Calculated properties

## AuAg3La4 in Pmm2
r2SCAN meta-GGA results
La 5d partial density of states at the Fermi level per eV per La atom: 1.00
La 4f partial density of states at the Fermi level per eV per La atom: 0.10
Ag 4d partial density of states at the Fermi level per eV per Ag atom: 0.038
Au 5d partial density of states at the Fermi level per eV per Au atom: 0.048